r2SCAN gives Ge2TcO6 (space group P1) a largest site-resolved magnetic moment of 1.35 Bohr magnetons, a J_s of 0.00 T and a min(E_non-FM) − E_FM of -158 meV per magnetic atom.
r²SCAN+rVV10 gives B14Se5 (space group Cm) a theoretical energy band gap of 2.25 eV.
r2SCAN gives LiAg2F6 (space group P3) a shear modulus of 15 GPa and a Young's modulus of 42 GPa.
r²SCAN+rVV10 predicts that NiAlSb (space group R-3m) has a magnetization M of 0.00 μB/atom.